an extra Ni atom in amorphous Al2SiO5, charge +2, mean over cells' lowest sites by DFT-r2SCAN (remark: a learned potential made the glass) -> Bader charge of Ni 1.31 e, total spin moment of the cell 2 μ_B